Simulation summary

PBEsol gives cubic barium indium tantalate (Fm-3m) (remark: doubtful: the cell's symmetry or starting geometry may have kept it from a lower structure) a lowest zone-center optical phonon frequency (negative if imaginary) of -35.25 cm^-1.

SevenNet-0 (machine-learned potential) predicts that Ca3As2P (P-62m) has a lowest zone-center optical phonon frequency (negative if imaginary) of 72.49 cm^-1.

PBEsol predicts that Ra2LaAsO6 (Fm-3m) has a lowest zone-center optical phonon frequency (negative if imaginary) of 86.98 cm^-1, a ⟨ε<sub>∞</sub>⟩ of 4.684, a static refractive index n(0) averaged over directions of 2.164 and a birefringence Δn (n<sub>e</sub> − n<sub>o</sub>) of 0.000.

r²SCAN gives monoclinic KLa<sub>2</sub>RuO<sub>6</sub> (C2/m) (remark: not the ground state) a lowest zone-center optical phonon frequency (negative if imaginary) of 60.68 cm^-1.